First-principles data

HSEsol+SOC run on WPt3 [No. 59] finished: near-Fermi-level density of states (DOS, window half-width ≈ 0.2 eV) = 0.502 states/eV per atom
hybrid DFT (HSE06) run on Mg2YGa4 [No. 15] (remark: doubtful: it includes the strain energy of another functional's geometry) finished: ΔHf = -0.37 eV/atom